We ran r2SCAN+rVV10 on a single W adatom on W(110) with Ga in a quarter of its top layer (remark: the added element's arrangement is assumed) and found that its closest W separation at the diffusion saddle point (lowest-barrier hop) is 2.32 angstrom, its height h at the TS of the most favorable hop, above the top atom of the clean surface is 1.39 angstrom, its Bader charge at the saddle point of the lowest-barrier hop is -0.09 e and its adatom spin moment magnitude (Hirshfeld) at the lowest-barrier hopping saddle point is 0.00 μB.